DFT results

compound & space group & system & theory & remark & change in total supercell magnetisation on introducing a vacancy [Bohr magnetons] \\
\hline
chalcopyrite copper gallium sulfide & - & neutral S vacancy & r2SCAN & - & 0.00 \\
Cu2CdSnTe2Se2 & No. 42 & neutral Se vacancy & r²SCAN+rVV10 & - & 0.00 \\
CaBi4O9 & No. 13 & neutral Bi vacancy & r2SCAN & - & 1 \\
Gd2WO6 & No. 19 & neutral W vacancy & r2SCAN & - & 2 \\
Si2Se & No. 59 & neutral Se vacancy & r2SCAN & - & 0.00 \\
Ba6YO7 & No. 148 & neutral O vacancy & r²SCAN+rVV10 & - & 0.00 \\
CaPtSi & No. 198 & neutral Pt vacancy & r2SCAN & - & 0.00 \\
Mn3Ga4 & P4/mmm & neutral Mn vacancy & r2SCAN & - & 3.35 \\
CaY2Ge4O12 & No. 67 & neutral O vacancy & HSE06 & - & 0.00 \\
H-phase Ti2AlN & - & neutral N vacancy & r2SCAN & - & 0.00 \\
AgCuHgSnS4 & I-4 & neutral S vacancy & r2SCAN & - & 0.00 \\
La2AgSe & Cmcm & neutral Ag vacancy & r2SCAN & - & 1.16 \\
Zr5TaN6 & No. 12 & neutral N vacancy & r2SCAN & - & 0.00 \\
InB3O6 & No. 5 & neutral O vacancy & r2SCAN & - & 0.00 \\
KLaPdO3 & No. 71 & neutral O vacancy & r2SCAN & - & 0.00 \\
NaMgN & P4/nmm & neutral N vacancy & r2SCAN & - & 0.00 \\
GdInO3 & P63cm & neutral O vacancy & r2SCAN & - & 0.00 \\
Ti4BN2 & Cmcm & neutral N vacancy & r2SCAN & - & 0.00 \\
Ba3(PO4)2 & R-3m & neutral Ba vacancy & r2SCAN & unsure & 0.00 \\
Ba2CaPd3O6 & No. 69 & neutral O vacancy & r2SCAN & - & 0.00 \\
AgGa2AsSe2 & No. 119 & neutral Ag vacancy & r²SCAN+rVV10 & - & 0.00 \\
strontium azide & No. 70 & neutral N vacancy & r2SCAN & - & 1 \\
double perovskite La2NiRuO6 & - & neutral O vacancy & r2SCAN & - & 0.00 \\
FeCoNi3 & No. 123 & neutral Ni vacancy & r2SCAN & - & -0.22 \\